N [P6₃/mmc, hexagonal]; PBEsol+D3(BJ) (remark: doubtful: it includes the strain energy of another functional's geometry); energy difference ΔE with respect to the Immm phase 17.60 meV/atom
CaO2 [I41/amd]; r²SCAN+rVV10 (remark: doubtful: it includes the strain energy of another functional's geometry); energy difference ΔE with respect to the Immm phase 835.0 meV/atom
Ti3Ru [P4/mmm]; RPA@r²SCAN; energy difference ΔE with respect to the Immm phase 36.84 meV/atom
TiMo₃ [Fm-3m, cubic]; HSE06 (remark: doubtful: it includes the strain energy of another functional's geometry); energy difference ΔE with respect to the Immm phase 49.58 meV/atom
LaO₂ [I4₁/amd, tetragonal]; AM05 (remark: doubtful: it includes the strain energy of another functional's geometry); energy difference ΔE with respect to the Immm phase 400.1 meV/atom
GaO [F-43m]; HSE06 (remark: doubtful: it includes the strain energy of another functional's geometry); energy difference ΔE with respect to the Immm phase 677.8 meV/atom